Simulation summary

formula, symmetry, method, magnetization M [Bohr magnetons per atom]
RuSrB, P4/nmm, r2SCAN+rVV10, 0.0